DFT results

Calculations on hexagonal Mo3Rh (space group P63/mmc, hexagonal) with OFR2 yield an average DOS within approximately ±0.2 eV of the Fermi level of 1.180 states/eV per atom. Calculations on ScGaN2 (space group R-3m) with SCAN yield a conduction-band effective mass of 0.39 mₑ. With DFT (r2SCAN), we obtain for tetragonal MnAu2 (space group I4/mmm, tetragonal) (cell parameters taken from TiAu2) a lowest zone-centre optic mode frequency (negative when imaginary) of 100.2 cm^-1. Calculations on RbTaSCl4 (space group C2) with DFT-LDA yield a formation energy from the elements of -1.65 eV/atom.